Computed values

crystal; space group; case; functional; remark; result; experimental value
Hf2SnSe5Te; No. 8; neutral Sn-on-Hf antisite defect (next to 5 Se and 1 Te), supercell size: 27 atoms; rVV10; -; electronic DOS in a window of about ±0.4 eV centered on the Fermi energy 0.304 states/eV per atom; -
YTiIr2Al; No. 119; -; MACE-MPA-0 (machine-learned potential); -; B0 137 GPa; -
CdZnTe2; Pmc21; -; bond-order (force field); -; cell volume per atom 30.6 A^3/atom; -
cubic ZnO2; -; -; HSE06; -; "a-axis length 4.896 Å; mass per unit volume 5.510 g/cc; average distance from each atom to its closest neighbor 1.678 Å; separation of the closest pair of atoms 1.460 Å"; a = 4.871 Å (cubic, X-ray diffraction), density 5.5 g/cm³ (298 K)
YZnGa2; P4/mmm; neutral Y vacancy, 32-atom cell, from the pure elements; PBEsol; -; energy of formation 3.26 eV; -
Mg2Au3Bi (101) surface; No. 123; 15.8-Å-thick slab; r2SCAN+SOC; doubtful: it includes the strain energy of another functional's geometry; specific surface energy 0.84 J m-2; -
Na3AuCo4O8; No. 44; -; PET-OMAD-S (machine-learned potential); -; cell volume per atom 10.1 A^3/atom; -
Ba2CdSe2F2; No. 115; -; HSE06; -; "calculated largest energy gap near the Fermi level 2.883 eV; calculated highest occupied to lowest unoccupied eigenvalue gap 2.883 eV"; -
HfGeS; P4/nmm; (100) surface, 7.2 Å film; r2SCAN; doubtful: it includes the strain energy of another functional's geometry; specific surface energy 1.18 J m-2; -
ordered VSnS1.5Se2.5; No. 8; two-dimensional structure, 2L; HSE12s; -; calculated E_gap 0.00 eV; -
ordered RbMg0.5Zn0.5AuTe2; No. 21; -; mBJ; -; electron effective mass m* 0.38 m_e; -
Cs3ZnH5; No. 140; Au substituting for Zn, 1/4 substitution; r2SCAN+D3(BJ); -; "calculated largest energy gap near the Fermi level 2.847 eV; calculated highest occupied to lowest unoccupied eigenvalue gap 0.000 eV"; -
K2Ti2O5; C2/m; P substituting for O (next to 1 Ti), 1 in 20; r2SCAN+D3(BJ); doubtful: it includes the strain energy of another functional's geometry; ΔE_sub 5.93 eV; -
Ga2Sc3AlN4P2; Cm; -; HSE06; -; calculated E_gap 1.63 eV; -
Pb2CdSnTe4; No. 10; -; r2SCAN+rVV10; -; formation energy per atom -0.41 eV/atom; -
LaFeCN (100) surface; No. 129; 7.2-Å-thick slab; MS1; -; electronic DOS in a window of about ±0.2 eV centered on the Fermi energy 0.462 states/eV per atom; -
BiAlO3; No. 99; Sb substituting for Bi, 1/8 substitution; HSE06; -; ΔE_sub 0.15 eV; -
BaSrBiAt (11-20) surface; No. 160; 5.0-Å-thick slab; r2SCAN; -; ionization potential (IP) 3.64 eV; -
Al5InP2As3Sb; No. 25; -; PET-OMAD-S (machine-learned potential); -; cell volume per atom 23.7 A^3/atom; -
Hf16Zr4C15N; No. 8; -; PBEsol; -; electronic DOS in a window of about ±0.4 eV centered on the Fermi energy 0.290 states/eV per atom; -
Mg3SSe2 (010) surface; No. 9; 18.6-Å-thick slab; PBEsol; -; ionization potential (IP) 6.23 eV; -
MgPd5Bi; No. 123; neutral Mg-site vacancy, 28-atom supercell, referenced to the pure elements; r2SCAN; -; energy of formation 3.53 eV; -
ordered BiSeI0.25Cl0.75; No. 6; -; MACE-MPA-0 (machine-learned potential); -; maximum zone-centre vibrational frequency of the computational cell 199.7 cm-1; -
Cd6HgS3Te4; No. 160; -; HISS; -; "calculated largest energy gap near the Fermi level 0.744 eV; calculated highest occupied to lowest unoccupied eigenvalue gap 0.744 eV"; -
SrY3Co; No. 166; Zn substituting for Co, 1/7 substitution; HSE03; -; electronic DOS in a window of about ±0.4 eV centered on the Fermi energy 1.099 states/eV per atom; -
Ca2Rh3AlSi4; No. 115; neutral Si-site vacancy (site 1 of 3), 30-atom supercell, referenced to the pure elements; SevenNet-0 (machine-learned potential); -; energy of formation 1.70 eV; -
Mg2SiO4; Fddd; (001) surface, 8.1 Å film; HSE06; -; "average distance from each atom to its closest neighbor 1.741 Å; geometric slab thickness excluding atomic radii 6.877 Å; separation of the closest pair of atoms 1.625 Å"; -
Cu2VSe2S2; No. 35; -; MS0; doubtful: it includes the strain energy of another functional's geometry; excess enthalpy over a mechanical mixture of P-42m Cu2VS4 and P-42m Cu2VSe4 -1.827 meV per atom; -
TiNbVIr; F-43m; (110) surface, 13.1 Å film; PBEsol; -; E_vac − EF 4.49 eV; -
ordered GaP0.5Sb0.5 (110) surface; No. 122; 16.3-Å-thick slab; PBEsol+D3(BJ); -; ionization potential (IP) 4.82 eV; -
AgP2VS6; -; Mg substituting for P in a sheet, 1 in 4; HSE06; not the ground state; "a-axis length 6.085 Å; length of lattice vector b 10.96 Å; geometric thickness (center to center of the outermost atoms) 4.399 Å; ⟨d⟩ from the doped site to its 4 NNs 2.456 Å; per-atom area change ΔA/A0 3.771 %"; -
Na2Tl3Br5; -; (100) film, about 13 Å thick (on the ordered crystal's own axes), with In for the outermost Tl; LDA; -; ionization potential (IP) 6.04 eV; -